{"compound": "RbBa2PuO6", "space_group": "P21/c", "method": "r²SCAN+U", "net magnetic moment μ [μ_B/atom]": 0.10}
{"compound": "AgBaCeSe₃", "space_group": "Cmcm", "method": "r²SCAN+rVV10", "mean net atomic charge of Ag from Bader analysis [e]": 0.13, "mean net atomic charge of Ba from Bader analysis [e]": 1.47, "mean net atomic charge of Ce from Bader analysis [e]": 1.79, "mean net atomic charge of Se from Bader analysis [e]": -1.13}
{"compound": "CoMn₂O₁₂P₃", "space_group": "P1̄", "method": "r²SCAN+U", "bulk modulus [GPa]": 146}
{"compound": "stannite Cu₂HgSiTe₄", "space_group": "I4̄2m", "method": "r²SCAN+rVV10", "m_e* (DOS) [m0]": 0.25, "effective conduction band density of states (300 K) [per cm³]": 3.2e+18, "E_CB2 − E_CB1 [eV]": 1.20, "effective hole mass [m0]": 0.46, "density of states effective mass of holes [m0]": 1.0, "valence band effective density of states N_v at room temperature [per cm³]": 2.6e+19}
{"compound": "Cd₂IrNa₃O₆", "space_group": "C2/m", "method": "r²SCAN", "density of states at the Fermi energy including spin-orbit interaction [per eV per atom]": 0.14}
{"compound": "C₁₂H₁₁N₃O₇", "space_group": "P1̄", "method": "r²SCAN with spin–orbit coupling", "VB spin splitting [meV]": 0.00, "valence-band spin-splitting coefficient α [eV Å]": 0.00, "conduction band spin-splitting energy [meV]": 0.00, "k-linear conduction-band spin-splitting coefficient [eV Å]": 0.00}
{"compound": "iridium", "method": "r²SCAN", "average volume of iridium atoms by Bader partitioning [Å³]": 14.2}
{"compound": "AlTe₅Y₆", "space_group": "C2/m", "method": "r²SCAN+rVV10", "average interband dielectric loss factor ε″ over the 800–2500 nm band": 9.2}